Calculations on BaSrCu2S2F2 (space group P4mm) with DFT (r2SCAN) (remark: signs depend on the cell's orientation) yield a second-order nonlinear coefficient d31 of -5.32 pm/V and a second-order nonlinear coefficient d33 of -0.13 pm/V. With HSE06 with spin–orbit coupling, we obtain for electrons in LiGeNbO5 (space group Pnma) a S at carrier concentration 1e+18 cm⁻³ and T = 600 K of -751 μV/K, a S at carrier concentration 1e+19 cm⁻³ and T = 600 K of -552 μV/K, a S at carrier concentration 1e+20 cm⁻³ and T = 600 K of -354 μV/K and a S at carrier concentration 1e+21 cm⁻³ and T = 600 K of -164 μV/K.